crystal, space group, theory, mean nearest-neighbour (NN) distance of hafnium for a coordination number of 8 [Å]
beta-HfMo2O8, C2/c, hybrid DFT (HSE06), 2.182
monoclinic HfS₃ (hafnium sulfide), No. 11, r²SCAN+D3(BJ), 2.610